Calculated properties

compound & space group & case & method & remark & result \\
\hline
face-centered cubic gold & - & substitutional Nb impurity, substitution level 1/27 & rev-vdW-DF2 & - & electronic density of states near the Fermi level (within about 0.4 eV) 0.493 states/eV per atom \\
PdAu3In2 & C2/m & (100) surface, 17.8 Å film & BEEF-vdW & - & electronic density of states near the Fermi level (within about 0.2 eV) 0.321 states/eV per atom \\
BeGePAs & Cc & - & rev-vdW-DF2 & - & calculated largest spacing between adjacent energy levels near the Fermi level 0.717 eV; calculated highest occupied to lowest unoccupied eigenvalue gap 0.717 eV \\
ZrAuZn2 & Fm-3m & (110) surface, 6.7 Å film & optB88-vdW & doubtful: it includes the strain energy of another functional's geometry & specific surface energy 1.28 J m-2 \\